Calculated properties

Cu2In2SeS3 in #5 | r2SCAN | electron effective mass: 0.09 m₀
MgFeCl5 in #15 | r2SCAN+U+rVV10 | E(VB) − E(VB−1) in the spin channel of the valence-band maximum: 0.00 eV
Ca2Ni4GaSn3 in #115 | r2SCAN | theoretical band gap in the presence of spin-orbit coupling: 0.00 eV
SnGe2Se3 in #11 | r2SCAN+rVV10 | Se 4p PDOS per atom integrated over occupied states: 4.4 | occupied Se 4p band center relative to the valence band maximum: -3.22 eV
K3LaTb2Se6 in #12 | r2SCAN+rVV10 | ΔE_f: -2.07 eV/atom
Ti5Si in #189 | r2SCAN | average Bader volume of Ti: 14.7 Å³ | average Bader volume of Si: 23.2 Å³
Ti3Rh2Zn3 in #189 | r2SCAN | plasma frequency ω_p: 3.12 eV | root-mean-square Fermi velocity: 3.17 ×10⁵ m/s | figure of merit ρ_0λ: 17.3 ×10⁻¹⁶ Ω m² | minimum unscreened plasma frequency: 2.78 eV | maximum plasma energy ħω_p: 3.70 eV | ρλ product along the best axis: 14.0 ×10⁻¹⁶ Ω m²
Cs3TlU2Te6 in #12 | r2SCAN+rVV10 | U atomic magnetic moment μ(U): 2.26 Bohr magnetons